{"formula": "Ga2PSb", "sg": "P3m1", "xc": "DFT (PBE)", "lattice constant a [Å]": 4.131, "c lattice constant [Å]": 6.836, "D_calc [g/cm3]": 4.802, "mean NN distance [Å]": 2.470, "minimum first-shell distance around P [Å]": 2.394, "longest P bond length in the first coordination shell [Å]": 2.490}
{"formula": "Pb2TiSnO6", "sg": "Amm2", "xc": "MACE-MPA-0 (machine-learned potential)", "volume [A^3/atom]": 14}
{"formula": "PdTa2Te5", "case": "two-dimensional crystal", "xc": "DFT (PBEsol)", "remark": "doubtful", "work function φ [eV]": 4.6}
{"formula": "Pb7SeTe6", "sg": "C2/m", "case": "ε_biax = +1.6% in the (001) plane", "xc": "DFT (PBEsol)", "computed electronic band gap [eV]": 0.4}
{"formula": "hexagonal GST-147", "xc": "rev-vdW-DF2", "lattice constant a [Å]": 4.307, "c lattice constant [Å]": 23.60, "D_calc [g/cm3]": 6.363, "mean NN distance [Å]": 3.032, "measured": "a = 4.21, c = 23.65 Å (hexagonal), density = 6.503 g/cm³ (trigonal, calculated from lattice parameters)"}
{"formula": "Y4GaAlAs6", "sg": "P3m1", "xc": "MACE-MPA-0 (machine-learned potential)", "heat of formation [eV atom⁻¹]": -0.8}
{"formula": "perovskite KZnF3", "sg": "Pm-3m", "xc": "r2SCAN meta-GGA", "average electron effective mass [m₀]": 0.46}
{"formula": "CdZnO2", "sg": "P3m1", "case": "ε_biax = -1.5% in the (0001) plane", "xc": "DFT (PBEsol)", "volume [A^3/atom]": 14}
{"formula": "TiIrSi2", "sg": "P21/m", "case": "-1% biaxial strain in the (001) plane", "xc": "PET-MAD-S 1.6 (machine-learned potential)", "strain-induced change in total energy [meV per atom]": 1.867, "average in-plane stress (tensile positive) [GPa]": -2.065}
{"formula": "WMoS2Se2", "case": "sheet, +2.25% biaxial strain in its plane", "xc": "optB86b-vdW", "computed minimum direct energy gap [eV]": 1.312}
{"formula": "Hf2Zr3O10", "sg": "R-3m", "case": "uniaxial [0001] strain of -1%", "xc": "DFT (PBE)", "lattice constant a [Å]": 3.620, "c lattice constant [Å]": 43.73, "D_calc [g/cm3]": 7.938, "mean NN distance [Å]": 2.191, "minimum first-shell distance around Hf [Å]": 2.172, "longest Hf bond length in the first coordination shell [Å]": 2.206}
{"formula": "vanadyl phosphate", "sg": "C2/m", "case": "applied [010]–[100] shear of +1.5%", "xc": "DFT (PBEsol)", "remark": "doubtful", "average electron effective mass [m₀]": 3.84}
{"formula": "Ru2Co3Si10", "sg": "R-3m", "xc": "DFT (PBE)", "computed electronic band gap [eV]": 0.0}
{"formula": "Ho2Gd3Ga3", "sg": "P63/mcm", "xc": "PBE+U", "lattice constant a [Å]": 8.748, "c lattice constant [Å]": 6.425}
{"formula": "NaLiNb2O6", "sg": "R3", "case": "uniaxial [0001] strain of -3%", "xc": "DFT (PBE)", "volume [A^3/atom]": 12}
{"formula": "LaIr5", "sg": "P6/mmm", "xc": "vdW-DF-C09", "heat of formation [eV atom⁻¹]": -0.2}
{"formula": "InGa4PSb4", "sg": "R3m", "case": "ε_biax = +3% in the (10-10) plane", "xc": "DFT (PBEsol)", "computed electronic band gap [eV]": 0.0}
{"formula": "Ta5Nb2Ru7", "sg": "P4/mmm", "case": "+4.5% (001) biaxial strain, out-of-plane dimension fixed", "xc": "DFT (PBEsol)", "mean NN distance [Å]": 2.746, "minimum first-shell distance around Ta [Å]": 2.668, "longest Ta bond length in the first coordination shell [Å]": 3.449}
{"formula": "Cu2HgSnO4", "sg": "I-42m", "xc": "MACE-MPA-0 (machine-learned potential)", "remark": "doubtful: it relaxed to a cell whose proportions differ from the given one's by over 8%", "volume [A^3/atom]": 14}
{"formula": "TaZrS4", "sg": "P2/m", "xc": "rev-vdW-DF2", "electronic density of states near the Fermi level (within about 0.2 eV) [states/eV per atom]": 0.350}
{"formula": "tungsten disulfide", "case": "two-dimensional crystal, -1.5% in-plane uniaxial strain perpendicular to the shortest lattice vector", "xc": "DFT (PBE)", "in-plane transverse strain [%]": 0.252}
{"formula": "Zr2GeSiS2", "sg": "P-4m2", "case": "+1.6% biaxial strain in the (001) plane, other dimensions held", "xc": "PET-OMat-S (machine-learned potential)", "remark": "without LO-TO splitting", "top zone-centre optical mode [cm⁻¹]": 296}
{"formula": "GeTe", "case": "sheet", "xc": "DFT (PBEsol)", "remark": "doubtful", "average electron effective mass [m₀]": 0.10}
{"formula": "Na2HfVO4", "sg": "P4/mmm", "xc": "PET-OMat-S (machine-learned potential)", "volume [A^3/atom]": 11}
{"formula": "TaZr3C4", "sg": "P-6m2", "xc": "DFT (PBE)", "volume [A^3/atom]": 15}
{"formula": "Cu2CoSnS4", "sg": "Fmm2", "case": "+2% uniaxial strain along [001]", "xc": "DFT (PBEsol)", "highest spin moment of any atom [μB]": 1.831, "strain-induced change in total energy [meV per atom]": 1.055, "uniaxial normal stress (compression negative) [GPa]": 1.029}
{"formula": "NaCoCl3", "sg": "Cmcm", "case": "-0.8% biaxial strain in the (001) plane", "xc": "MACE-MPA-0 (machine-learned potential)", "strain-induced change in total energy [meV per atom]": 0.614, "average in-plane stress (tensile positive) [GPa]": -0.602}
{"formula": "GeSiO4", "sg": "P-3m1", "case": "at 2 GPa", "xc": "DFT (PBE)", "relative change in volume ΔV/V_0 [%]": -1.536}
{"formula": "SrCaSn2O6", "sg": "P4/mmm", "xc": "SevenNet-0 (machine-learned potential)", "second-order elastic constant C44 [GPa]": 66.60, "Poisson's ratio (Voigt–Reuss–Hill average)": 0.268, "aggregate compressional wave velocity V_P [km s⁻¹]": 6.649, "transverse wave speed c_T in a polycrystalline solid [km s⁻¹]": 3.745, "Debye temperature Θ_D from the average sound velocity [K]": 518.8}
{"formula": "TiMoCu", "sg": "F-43m", "xc": "LAK", "volume [A^3/atom]": 19}
{"formula": "BST50", "sg": "Fm-3m", "xc": "DFT (PBEsol)", "D_calc [g/cm3]": 5.666, "mean NN distance [Å]": 2.132, "lattice constant a [Å]": 7.876, "average Ti-site bond length (6 nearest neighbors) [Å]": 1.969}
{"formula": "CuCo", "sg": "P-3m1", "case": "at the lattice parameters of RhCo", "xc": "DFT (PBE)", "electronic density of states near the Fermi level (within about 0.4 eV) [states/eV per atom]": 0.739, "highest spin moment of any atom [μB]": 1.772}